Calculated properties

Calculations on YAg6Sn6 (space group No. 71) with r2SCAN yield a heat of formation of -0.05 eV atom⁻¹.
Calculations on Ba5IrBr5 (space group C2/m) with r2SCAN+rVV10 yield an absolute value of the spin moment μS at the Ir site (SOC included) of 0.16 Bohr magnetons.
With r2SCAN, we obtain for K2TiF8 (space group No. 12) a magnitude of CQ(Ti) of 11.2 MHz and a highest ν_NQR(Ti) of 2.38 MHz.
Calculations on Fr2CoF5 (space group No. 47) with r2SCAN+U yield a cobalt 3d occupation number per atom of 6.6, an occupied Co 3d band centre relative to the VBM of -4.36 eV, a fluorine 2p occupation number per atom of 5.7 and an occupied F 2p band centre relative to the VBM of -1.91 eV.